1. Fe4CoGa2 [R-3m, No. 166]: r²SCAN magnetisation 1.57 T, spin polarisation at Fermi level -43 %
2. Fr4HgSb2 [R-3m, No. 166]: HSE06 computed band gap 1.01 eV
3. CsNH2SO3 [P21/c, No. 14]: r²SCAN bulk modulus 17 GPa
4. Fe3ZnAl4 [P4/mmm, No. 123]: r²SCAN interband ε2 (3 eV) 20, interband ε2 (5 eV) 13